DFT results

pristine AlN(10-10), etch step CH2F2(g) → CH2 (on 1 N) + 2 F (each on 1 Al), with the surface's Al-N formed, and Al-N parted (CH2F2 breaking its C-F bond), in-plane cell area of 0.93 nm² by r2SCAN+rVV10 (remark: crowded by its periodic images) => scissile F–C bond length in the transition structure 1.99 Å, lower bound on the magnitude of the TS imaginary frequency 216 cm⁻¹
bare cubic TaN(100), distorted, etch step CH3F(g) → CH3 (on 1 Ta) + F (on 1 Ta) (CH3F breaking its C-F bond), cell area 1.54 nm² by r2SCAN+rVV10 (remark: its electronic state is in doubt; the ideal slab's distortion is peculiar to this cell) => r(F-C) at the TS, bond broken 1.76 Å, minimum possible magnitude of the TS imaginary frequency 765 cm⁻¹